DFT results

[r²SCAN] Ge in C2/m: lowest Γ-point phonon frequency excluding acoustic modes (imaginary reported as negative) = 58.05 1/cm
[LAK] intermetallic W₂CoAl₃ in R3̄m, -1.5% biaxial strain in the (0001) plane: DOS near EF (about ±0.2 eV) = 0.267 states/eV per atom
[r²SCAN] intermetallic PdAl₂ in Fm3̄m, -0.5% biaxial strain in the (110) plane: volume per atom = 17.1 Å^3/atom
[HSE06] Sb₂O₃ in P6₃mc: calculated minimum direct energy gap = 1.671 eV [experimental value: Sb2O3 (orthorhombic, Pccn): optical gap = 3.3 eV]
[PBEsol] hafnium magnesium titanium antimonide (HfMgTi₂Sb₂) in I4mm: C44 = 13.17 GPa, Poisson's ratio (Voigt–Reuss–Hill average) = 0.360, polycrystalline longitudinal sound velocity = 4.228 km/s, transverse wave speed cT in a polycrystalline solid = 1.978 km/s, Debye characteristic temperature from elastic data = 242.2 K
[HSE06] yttrium copper boride (YCu₃B₂) in P6/mmm: DOS near EF (about ±0.2 eV) = 0.307 states/eV per atom
[PBE+U] Ni₃PO₇ in R3m: volume per atom = 11.7 Å^3/atom
[rVV10] Nb₂ReS₃Se₃ in Cm: DOS near EF (about ±0.2 eV) = 0.416 states/eV per atom
[r²SCAN] rock-salt SrO in Fm3̄m: conduction-band effective mass = 0.51 m_0 [experimental value: electron mass = 0.77 m_e (polaron, Hall mobility)]
[PBEsol+DMFT] manganese mercury carbide (Mn₂HgC) in R3̄m: calculated energy band gap = 0.00 eV
[r²SCAN] In₂Al₂BP₅ in Cm, -2.4% biaxial strain in the (010) plane: energy relative to the unstrained structure = 14.62 meV atom⁻¹, average in-plane normal stress (+ tensile, − compressive) = -4.798 GPa
[SevenNet-l3i5+D3(BJ) (machine-learned potential)] AuAgF6 in P3 (remark: doubtful: it relaxed to a cell whose proportions differ from the given one's by over 8%): bulk modulus B = 20 GPa